* intermetallic ZrGa<sub>3</sub> (I4/mmm), (100) surface plane, 5.8 Å thick film: GGA-PBEsol work function φ 4.2 eV
* Na6AgAuO2 (Fm-3m): BLYP+D3(BJ) hole effective mass (harmonic mean over directions) 0.438 m_0, Hill shear modulus 26.63 GPa, Young's modulus (Voigt–Reuss–Hill average) 65.36 GPa, frequency of the highest optical mode at Γ in the computed cell 436.1 1/cm, enthalpy of mixing ΔH<sub>mix</sub> from the Pm-3m end members Na<sub>3</sub>AuO and Na<sub>3</sub>AgO -0.166 meV per atom
* tetragonal germanium dioxide, (100) surface plane, 8.8 Å thick film: DFT-LDA electron affinity χ 6.4 eV
* FeTeS (Pmn2<sub>1</sub>), (010) surface plane, 9.7 Å thick film: GGA-PBEsol (remark: doubtful) work function φ 4.9 eV
* VIr3 (Pm-3m), neutral O interstitial, 32-atom cell, V-rich: r2SCAN meta-GGA formation energy 1.8 eV
* Cu3Ti-type Cu<sub>3</sub>Sn, (100) surface plane, 6.4 Å thick film: GGA-PBEsol average DOS within approximately ±0.2 eV of the Fermi level 0.363 states/eV per atom
* intermetallic CuAl<sub>5</sub> (P2/m), (001) surface plane, 13.3 Å thick film: DFT-LDA surface energy σ 1.0 J m-2
* TaSiC2 (P3m1), As substituting for C (next to 4 Ta), 1 in 16: rev-vdW-DF2 (remark: doubtful: it includes the strain energy of another functional's geometry) energy of substitution 2.0 eV
* tungsten titanium silicide WTi<sub>3</sub>Si<sub>4</sub> (Pmm2): r2SCAN meta-GGA average DOS within approximately ±0.4 eV of the Fermi level 0.500 states/eV per atom
* RhIrO4 (Cmmm), (100) surface, 6.4 Å film: GGA-PBE surface energy σ 1.5 J m-2
* KCaCO<sub>3</sub>F (P-6m2), (11-20) surface plane, 10.2 Å thick film: PBE+D3(BJ) computed lowest direct bandgap 4.391 eV
* TaB (Cmcm), (001) surface, 4.7 Å film: GGA-PBEsol work function φ 4.0 eV; vs measured: TaB (Cmcm): work function 2.9 eV